1. clean GaAs(001)-c(4×4)β, neutral Mg atom on Ga's site, 1.28 nm² cell: r2SCAN+rVV10 (remark: this method missed its lab check; may include the trapping of the dopant's carrier) segregation energy from the ninth atomic layer to the third atomic layer (negative if favourable) -0.48 eV, segregation energy from the ninth atomic layer to the fifth atomic layer (negative if favourable) -0.08 eV, segregation energy from the ninth atomic layer to the seventh atomic layer (negative if favourable) -0.03 eV